DFT results

crystal  space group  system  theory  strain normal to the (001) plane [%]
Ga<sub>2</sub>AlAs<sub>3</sub>  I-4m2  (001) biaxial strain, ε = +3%  GGA-PBE  -2.709